Computed values

crystal	case	method	remark	result
F-covered Al(111) at a coverage of 3.6 F atoms/nm², starting from the clean surface	reaction F(g) → F(surface), 0.83 nm² cell	RPBE//r2SCAN+rVV10	r2SCAN+rVV10 missed its lab check; a rebuilt layer, which a real surface needn't reach	mean differential reaction energy over the range from zero to this coverage -4.90 eV
initially bare m-ZrO2(-111) at an oxygen replacement density of 5.3 nm⁻², with 2 Br taking the place of each O	reaction O(surface) + 2 HBr(g) → 2 Br(surface) + H2O(g), 1.33 nm² cell	r2SCAN+rVV10	not checked against measurements; a rebuilt layer, which a real surface needn't reach	mean differential reaction energy over the range from zero to this coverage -1.04 eV; coverage-averaged reaction energy, 3.0 nm⁻² → this coverage 0.13 eV